r²SCAN+D3(BJ) predicts that PtHf₃Se₈ (No. 164) has a minimum optical phonon frequency ω_min at the Γ point (imaginary modes negative) of 15.25 cm-1. HSE06 gives MoSi2-type PdTi₂ (No. 139) ((110) biaxial strain, ε = -1.5%) a minimum optical phonon frequency ω_min at the Γ point (imaginary modes negative) of 151.3 cm-1.